According to MACE-MPA-0 (machine-learned potential), HfZrSnGeO8 (Pmmm) has a formation energy of -2.64 eV atom⁻¹.
According to PET-MAD-S 1.6 (machine-learned potential), Si2CGe (R3m) has a formation energy of 0.33 eV atom⁻¹.